| Formula | Space group | Theory | Interband ε2 (3 eV) | Interband ε2 (5 eV) |
|---|---|---|---|---|
| Y8CN3S3 | R-3m | r2SCAN | 2.7 | 4.6 |
| ScHf5 | P-62m | r2SCAN | 18 | 5.8 |